{"formula": "ordered PtS₀.₅Se₁.₅", "sg": "No. 156", "xc": "rev-vdW-DF2", "mean atomic volume [Å³/atom]": 19.9}